amorphous In-Ga oxide (In:Ga = 2:1), O atom (neighbours In at 2.05 Å (which has 6 O), In at 2.08 Å (6 O), In at 2.10 Å (6 O)), defect-free, quenched sample 2, 1 eV broadening, energy scale calibrated to ZnO's measured peak by r2SCAN with half a core hole (remark: not checked against measurements; a learned potential made the glass) -> peak cross-section of the O K-edge absorption (1st of 3 peaks) 0.84 Mb, peak cross-section of the O K-edge absorption (2nd of 3 peaks) 0.82 Mb, peak cross-section of the O K-edge absorption (3rd of 3 peaks) 0.94 Mb
amorphous InGaZnO4 quenched at 3 K/ps, O atom (neighbours Ga at 1.83 Å (which has 4 O), Zn at 1.98 Å (4 O), Zn at 2.04 Å (5 O), In at 2.63 Å (6 O)), defect-free, melt-quenched sample 8, broadened by 1 eV, energy scale aligned to the experimental peak of ZnO by r2SCAN with a full core hole (remark: not checked against measurements; a learned potential made the glass) -> peak cross-section of the O K-edge absorption (1st of 2 peaks) 1.11 Mb, peak cross-section of the O K-edge absorption (2nd of 2 peaks) 1.02 Mb